Calculated properties

With rev-vdW-DF2, we obtain for the band of the Si-O stretch of OH bonded to Si (mixed with the bend of OH bonded to Si; motion of the slab's own bonds; the higher in wavenumber of 2 such; 5 modes per cell) at the reacting site after the step O-MoOCl3* + H → O-MoOCl2* + HCl (earlier: MoOCl4 binds at O-H and loses Cl as HCl) on α-cristobalite SiO2(101) with 4.9 single silanols per nm² (1.6 nm² cell) (remark: the product may have lower forms) an avg. bond length (stretching bonds) of 1.641 Å.